According to LAK on r2SCAN geometries, an O atom (bonded to 1 In and 2 Ga; 2.69 Å from the defect) at an O vacancy holding two H (charge +2; as one H on metal and a hydroxyl; the missing O was bonded to 3 In and 1 Zn; nearest metals Zn at 1.7 Å, In at 2.2 Å, In at 2.3 Å, In at 2.5 Å and Zn at 3.0 Å) in a-InGaZnO4 (remark: such values missed their lab check; a learned potential made the glass) has a ¹⁷O QCC (C_Q) of -4.75 MHz.